First-principles data

RPBE//rev-vdW-DF2 gives Pt(CH2CHCH2)(CH2CHCH)* → Pt(CH2CHCH2)* + CH2CHCH* over the Si-terminated (011) facet of PtSi (b < a < c) (remark: the barrier may be far too high, as the path may not begin at the reactant's lowest pose) a forward activation barrier from the adsorbed reactant of 0.44 eV.
r2SCAN gives substitutional Co on the Al site (Co_{Al}) in α-alumina (No. 167) (N↑ − N↓ equivalent to 3 μB at q = -1 and 2 μB at q = -2) (remark: such values missed their lab check) a structural relaxation energy of the q = -1 state from the atomic positions of the q = -2 state of 1.10 eV, a mean number of phonons emitted (Huang–Rhys factor) on relaxing in charge state -1 from the charge -2 geometry of 13, an effective vibrational quantum ħΩ at charge -1 along the generalized coordinate Q between charge states -1 and -2 of 72 meV, a structural relaxation energy of the q = -2 state from the atomic positions of the q = -1 state of 1.05 eV, a mean number of phonons emitted (Huang–Rhys factor) on relaxing in charge state -2 from the charge -1 geometry of 13 and an effective vibrational quantum ħΩ at charge -2 along the generalized coordinate Q between charge states -1 and -2 of 69 meV.
rev-vdW-DF2//r²SCAN+rVV10 predicts that the reaction H(g) → H(surface) on diamond(111), with one H on each top C atom, after adsorbing 2.3 H per nm² (in-plane supercell area: 0.88 nm2) (remark: r2SCAN+rVV10 missed its lab check on metals; a rebuilt layer, which a real surface needn't reach) has a coverage-averaged reaction energy, 0 → this coverage of -1.32 eV.
optB88-vdW//rev-vdW-DF2 predicts that the reaction N2O* → NO* + N* on Ru(0001) precovered with 1.9 chd per nm² (1.59 nm² cell, chd: 1,3-cyclohexadiene) (remark: the same calculation in rev-vdW-DF2 missed its lab check on clean surfaces' barriers) has a forward activation barrier from the adsorbed reactant of 0.14 eV, a reverse E_a relative to isolated adsorbed products of 2.13 eV and a saddle-point energy with respect to the gaseous reactant of -1.39 eV.
rev-vdW-DF2 predicts that the band of the C-C stretch of CH bonded to two C, Mo and Pt (mixed with the bend of CH bonded to two C and three Mo; the higher in wavenumber of 2 such; one mode per cell) at the reacting site after the step Pt(MeCp)Me3 → Pt(MeCp)Me2* + Me* on pristine Mo(110) slab (slab model with a cell area of 1.1 nm²) (remark: other bonds also changed, which the equation doesn't show; the product may have lower forms) has an average length of the stretching bonds of 1.538 Å.
rev-vdW-DF2 predicts that MoCl4* → MoCl3* + Cl* on the Mo/Si-terminated (110) surface of tetragonal MoSi2 has a Mo–Cl distance in the transition state, breaking bond of 3.41 Å, a ν_imag of the transition state (magnitude, slab frozen) of 86 cm⁻¹, a Q_ads^TS (Bader, net) of -1.38 e and a zero-point vibrational energy correction to the forward reaction barrier of -0.02 eV.
HSE06 gives Al on Si's site next to P on Si's site in HfSiO4 (I41/amd) (charge +1, spin 1/2, about Cs symmetry) a combined contribution of all aluminum atoms to the net spin magnetisation of -0.01 electrons, a combined contribution of all hafnium atoms to the net spin magnetisation of -0.02 electrons, a combined contribution of all oxygen atoms to the net spin magnetisation of 1.03 electrons, a combined contribution of all phosphorus atoms to the net spin magnetisation of 0.00 electrons and a combined contribution of all silicon atoms to the net spin magnetisation of 0.00 electrons.
r²SCAN on r²SCAN+rVV10 geometries gives a C atom (bonded to 3 H and O; one of 2 alike) of intact adsorbed SiMe2(OMe)2 on pristine copper (111) substrate (coverage 1.14 × 10¹⁴ cm⁻²) (remark: the hole is probably overscreened in this small cell) a Bader charge of C with the core hole (hole charge included) of -0.63 e and a gain in QTAIM electron population of the adsorbate due to the core hole (exaggerates the charge transfer) of 0.40.